First-principles data

Task: estimate the transition-state theory on rev-vdW-DF2//r²SCAN+rVV10 result for the reaction Ru(acac)2* + H2 → RuH(acac)* + Hacac on amorphous Si3N4 with 4.3 NH2 and 4.3 NH per nm², carrying the product of N-H* + Ru(acac)3 → N-Ru(acac)2* + Hacac (2.33 nm² cell, gas at 10 Pa) (remark: not checked against measurements; its edge-sharing tetrahedra may be unusually reactive; one patch of a glass that a learned potential made; the slab has a lower form).
Answer: Arrhenius activation energy for desorption of the gaseous product at 250 °C 0.96 eV and 250 °C desorption rate constant of the gaseous product, as log10(k/s⁻¹) 8.1